Formula  Symmetry  System  Theory  Remark  Result
bare bixbyite In2O3(111)  -  surface In atom (bonded to 4 O, and to 2 F of the adsorbate; 1.0 Å below the adsorbate-free surface's top heavy atom) beside reacted MoF6 (split into F5MoO (with O from the slab, on In) and F (on In)), coverage 0.56 per nm²  r2SCAN on r2SCAN+rVV10 geometries  other products may be lower  In Bader charge (ground state) 1.97 e; final-state Bader charge of In, including the core-hole charge 2.42 e
zinc-blende InP  F-43m  C on P's site next to C on P's site, charge +2, atom: In with 1 C at 2.32 Å, 2 P at 2.62 Å and 1 In at 3.05 Å, 1.9 Å from the defect  DFT-r2SCAN  leaves out electrons in basins with no nucleus  net Bader charge on In in the ground state 0.59 e; Bader charge difference Δq of In (defective minus pristine crystal) -0.23 e